First-principles data

Calculations on Bi$_3$ZrNbO$_9$ (space group P2$_1$, monoclinic) with r²SCAN yield a B$_0$ of 69 GPa.